DFT results

- rutile (titania), Gd at the Ti position: r2SCAN with HSE06 band edges (remark: this method missed its lab check) highest stable charge state 1 e, lowest stable charge state -1 e
- amorphous indium-zinc oxide (2:1 In:Zn), Zn atom (neighbours O at 2.03, 2.04, 2.08 and 2.20 Å; H at 1.74 Å; nearest metal Zn at 2.87 Å; 1.74 Å from the defect) at an O vacancy holding one H (charge +1; as H on metal; the missing O was bonded to 2 In and 2 Zn; nearest metals In at 2.1 Å, Zn at 2.2 Å, Zn at 2.6 Å, In at 2.6 Å and Zn at 3.3 Å): HSE06 on r2SCAN geometries (remark: such values missed their lab check; a learned potential made the glass) electric quadrupole interaction constant C_Q(⁶⁷Zn) -16.1 MHz, quadrupolar asymmetry parameter η$_{Q}$ 0.48
- amorphous InGaZnO$_{4}$ quenched at 270 K/ps, O atom (bonded to 1 In, 1 Ga and 2 Zn; 3.64 Å from the defect) at an O vacancy holding two H (charge +2; as one H on metal and a hydroxyl; the missing O was bonded to 1 In, 1 Ga and 2 Zn; nearest metals Ga at 1.8 Å, Zn at 2.1 Å, In at 2.3 Å, Zn at 2.5 Å and Zn at 3.3 Å): HSE06 on r2SCAN geometries (remark: such values missed their lab check; a learned potential made the glass) ¹⁷O NMR quadrupolar coupling parameter C_Q 4.07 MHz
- gaseous ZrBr2, name: zirconium dibromide: PBE0-D3(BJ)//ωB97X-D3(BJ) (remark: not checked against measurements; a ground state's spin is unsure) adiabatic electron affinity (AEA) 1.34 eV, anion VDE 1.39 eV
- amorphous phase of Hf$_{2}$Si$_{2}$O$_{5}$N$_{2}$, reaction Si-N + NH3 → Si-NH2 + H-N of one molecule with one Si-N bond, at one 1.78 Å bond picked for a low transition state and for a low product, with the attacked Si bonded to 3 O and 1 N, and the leaving N to 3 Si at angles of 116° and 120° to the bond: rev-vdW-DF2 on r2SCAN+rVV10 geometries (remark: not checked against measurements; a learned potential made the glass; the search is unsure in glasses with a metal) E(pre-reaction complex) − E(empty glass) − E(free molecule) 0.00 eV
- diamond cubic Si (space group Fd-3m), Zn on Si's site next to interstitial O, charge -1, spin 1/2, about Cs symmetry, nucleus: O with 2 Si at 1.63 Å, part of the defect, 1.63 Å from the atom with the most spin: PBEsol on HSE06 geometries isotropic hyperfine interaction with the oxygen-17 nucleus -25.6 MHz, anisotropic ¹⁷O hyperfine coupling constant b (A∥ = a + 2b) -3.81 MHz, ¹⁷O C$_{Q}$ -4.87 MHz, integrated spin magnetization in the atom's Voronoi volume 0.032 electrons
- monoclinic ZrO2 (space group P21/c), Mg on Zr's site, charge -1, spin 1/2, about C1 symmetry, nucleus: Mg with 6 O at 2.02 to 2.23 Å, part of the defect, 2.18 Å from the atom with the most spin: DD-PBE0 on HSE06 geometries (remark: this charge is never the stable one) magnesium-25 quadrupole coupling constant eQV_zz/h 4.94 MHz, integrated spin magnetization in the atom's Voronoi volume -0.004 electrons
- pair of neutral N and Te atoms in vacuum, lowest of the calculated electronic states: scalar-relativistic r2SCAN ε$_{HOMO}$(R = 1.6 Å) -4.68 eV, ε$_{HOMO}$(R = 1.8 Å) -5.21 eV